## Zr2TaNi (P4/mmm)
r²SCAN results
R at λ = 450 nm: 56 %
R at λ = 550 nm: 66 %
R at λ = 633 nm: 69 %
R at λ = 650 nm: 68 %

## TaW6Mo5 (Immm)
r²SCAN results
R at λ = 450 nm: 55 %
R at λ = 550 nm: 56 %
R at λ = 633 nm: 58 %
R at λ = 650 nm: 58 %

## Sc2Ni6Ga (C2/m)
r²SCAN results
R at λ = 450 nm: 56 %
R at λ = 550 nm: 58 %
R at λ = 633 nm: 59 %
R at λ = 650 nm: 60 %

## CuSiP2 (I-42d)
r²SCAN results
R at λ = 450 nm: 26 %
R at λ = 550 nm: 12 %
R at λ = 633 nm: 27 %
R at λ = 650 nm: 35 %